r²SCAN run on cubic Cu in No. 225, cleavage through a sheet of Pb on Cu sites in the (111) plane, 1 Pb per 4 primitive in-plane unit cells (planar density 4.52 × 10¹⁴ cm⁻²), electrically neutral cell, fracture plane between layers initially 2.06 Å apart (remark: this method missed its lab check) finished: E_seg per Pb atom (bulk → relaxed cleavage surface, negative values weaken cohesion) = -2.60 eV, relative change in relaxed W_sep vs. the pure crystal = -59.9 %